Computed values

## CsAgF2 (R-3m)
HSE06 results
calculated minimum vertical band gap: 5.250 eV

## 6H-SiC (P63mc), at 5 GPa
MN12-L results
calculated minimum vertical band gap: 3.631 eV
experiment: SiC (3C, F-43m) at ambient pressure: smallest direct gap = 6.0 eV (298 K)

## NbCoSi (F-43m, cubic), uniaxial strain ε = +4.5% along [111]
PBEsol results
calculated minimum vertical band gap: 0.926 eV

## Li2AcInSe3S (Cm)
HSE06 results
calculated minimum vertical band gap: 3.340 eV
hole eff. mass (directional harmonic avg.): 0.661 m_e

## KGaSSe (C2/m)
HSE06 results
calculated minimum vertical band gap: 2.276 eV

## MgPb2Sn2Se5 (Imm2, orthorhombic)
M06-SX results
calculated minimum vertical band gap: 0.731 eV

## GeSi2 (I-4m2)
PBEsol results
calculated minimum vertical band gap: 0.502 eV

## Ga2SiS (I-42d, tetragonal), uniaxial strain ε = +2% along [100]
PBEsol results
calculated minimum vertical band gap: 1.290 eV